Calculated properties

At the r²SCAN level, tetragonal Ag1 La2 Mg1 (space group P4/mmm, #123) shows a volume of 29.5 Å³/atom.

At the r²SCAN level, tetragonal Ce1 Ni9 Si4 (space group I4/mcm, #140) shows an electrons per atom (filled shells, Si 3p) of 3.0 and a band centre from the Fermi level (filled shells, Si 3p) of -4.57 eV.

According to r²SCAN+rVV10, cubic Cs2 I6 Mg1 Sr1 (space group Fm3̄m, #225) has a distance to the next valence band of 0.00 eV.

At the r²SCAN+rVV10 level, monoclinic Br7 In4 (space group C2/c, #15) shows a nearest neighbours (In–Br) of 2.50 Å.